DFT results

r²SCAN on HSE06 geometries predicts that Si on Al's site next to a vacancy of O in theta-Al2O3 [C2/m] (charge 0, spin 1/2, on the Al site with 4 O at a mean 1.77 Å and the O site with 3 Al at a mean 1.79 Å, about C1 symmetry, nucleus: O with 3 Al at 1.76 to 1.86 Å, 3.36 Å from the atom with the most spin) has a quadrupole coupling eQVzz/h of ¹⁷O of 4.09 MHz and a net spin on the atom (in its Voronoi cell) of 0.022 electrons.
r²SCAN on HSE06 geometries gives Ca on Y's site next to Zr on Y's site in cubic Y2O3 [Ia-3] (charge +1, spin 1/2, on the Y site with 6 O at a mean 2.28 Å and the Y site with 6 O at a mean 2.28 Å, about C1 symmetry, nucleus: O with 4 Y at 2.25 to 2.34 Å, 2.85 Å from the atom with the most spin) a quadrupole coupling eQVzz/h of ¹⁷O of 1.10 MHz and a net spin on the atom (in its Voronoi cell) of 0.082 electrons.
HSE predicts that the complex formed by sulfur at the oxygen position and tantalum at the hafnium position in baddeleyite-type HfO2 (charge 0, spin 1/2, on the O site with 3 Hf at a mean 2.08 Å, about C1 symmetry, nucleus: O with 1 Ta at 2.11 Å and 3 Hf at 2.14 to 2.25 Å, 2.11 Å from the atom with the most spin) (remark: the sign means little, as η is near 1) has a quadrupole coupling eQVzz/h of ¹⁷O of -0.84 MHz and a field-gradient asymmetry η of 0.96.
r²SCAN on HSE06 geometries predicts that tin at the zirconium position in baddeleyite (O2Zr) (charge -1, spin 1/2, about C1 symmetry, nucleus: O with 3 Zr at 2.12 to 2.21 Å, 2.53 Å from the atom with the most spin) (remark: this charge is never the stable one) has a quadrupole coupling eQVzz/h of ¹⁷O of 0.82 MHz and a net spin on the atom (in its Voronoi cell) of 0.043 electrons.
HSE gives the complex formed by strontium at the hafnium position and tungsten at the hafnium position in HfZrO4 (hafnium zirconium oxide) [#7] (polar orthorhombic phase, Hf and Zr in alternate (001) planes, charge -2, spin 1, about C1 symmetry, nucleus: O with 1 W at 2.07 Å, 1 Hf at 2.13 Å and 1 Zr at 2.15 Å, 2.07 Å from the atom with the most spin) (remark: the sign means little, as η is near 1) a quadrupole coupling eQVzz/h of ¹⁷O of 2.71 MHz and a field-gradient asymmetry η of 0.93.
r²SCAN on HSE06 geometries predicts that the complex formed by calcium at the gallium position and a vacant oxygen site in β-Ga2O3 [#12] (charge +2, spin 1/2, on the Ga site with 4 O at a mean 1.84 Å and the O site with 3 Ga at a mean 1.91 Å, about C1 symmetry, nucleus: O with 3 Ga at 1.85 to 1.99 Å, 2.58 Å from the atom with the most spin) has a quadrupole coupling eQVzz/h of ¹⁷O of 2.78 MHz and a net spin on the atom (in its Voronoi cell) of 0.153 electrons.
r²SCAN on HSE06 geometries gives the complex formed by fluorine at the oxygen position and magnesium at the titanium position in rutile O2Ti [#136] (charge 0, spin 1/2, about C1 symmetry, nucleus: O with 3 Ti at 1.92 to 2.05 Å, 2.77 Å from the atom with the most spin, mean of 2 alike) (remark: this charge is never the stable one) a quadrupole coupling eQVzz/h of ¹⁷O of 1.37 MHz and a net spin on the atom (in its Voronoi cell) of 0.024 electrons.
r²SCAN on HSE06 geometries gives the complex formed by fluorine at the oxygen position and an interstitial hydrogen atom in HfO4Si [#141] (charge +1, spin 1/2, about C1 symmetry, nucleus: O with 1 Si at 1.64 Å, 1 H at 1.82 Å and 2 Hf at 2.14 to 2.29 Å, 1.82 Å from the atom with the most spin) (remark: this charge is never the stable one) a quadrupole coupling eQVzz/h of ¹⁷O of -2.24 MHz and a net spin on the atom (in its Voronoi cell) of 0.123 electrons.
r²SCAN on HSE06 geometries gives Tc on Mg's site in MgO [Fm-3m] (charge 0, spin 1/2, about D4h symmetry, nucleus: O with 5 Mg at 2.03 to 2.09 Å and 1 Tc at 2.21 Å, 2.21 Å from the atom with the most spin, mean of 2 alike) a quadrupole coupling eQVzz/h of ¹⁷O of -2.38 MHz and a net spin on the atom (in its Voronoi cell) of -0.005 electrons.